## Y2AuTe (space group Cmcm, No. 63)
r2SCAN+rVV10 results
density: 7.90 g/cm³
energy above competing phases: 25 meV/atom
cohesive energy: 5.00 eV/atom
states at Fermi level: 0.48 per eV per atom

## CaMg8Be7Te16 (space group I-4)
HSEsol results
density: 4.31 g/cm³
energy above competing phases: 78 meV/atom

## ZrPd6Cu (space group P4/mmm)
r²SCAN results
density: 10.87 g/cm³
energy above competing phases: 21 meV/atom
cohesive energy: 4.75 eV/atom
states at Fermi level: 0.65 per eV per atom

## LiNb2Te4 (space group P3m1)
r²SCAN results
density: 6.17 g/cm³
energy above competing phases: 63 meV/atom
cohesive energy: 3.99 eV/atom
states at Fermi level: 0.56 per eV per atom

## GdZrNi2As2 (space group P63/mmc, No. 194)
r²SCAN results
density: 8.30 g/cm³
energy above competing phases: -38 meV/atom
cohesive energy: 5.24 eV/atom
states at Fermi level: 0.43 per eV per atom

## Pd6PbTe2 (space group I4mm, No. 107)
r²SCAN results
density: 10.47 g/cm³
energy above competing phases: 23 meV/atom
cohesive energy: 3.89 eV/atom
states at Fermi level: 0.40 per eV per atom

## Zn16PO15 (space group Cm, No. 8)
B3LYP results
density: 5.37 g/cm³
energy above competing phases: 83 meV/atom

## Sc2AlSi2 (space group P4/mbm, No. 127)
r²SCAN results
density: 3.32 g/cm³
energy above competing phases: -25 meV/atom
cohesive energy: 4.94 eV/atom
states at Fermi level: 0.31 per eV per atom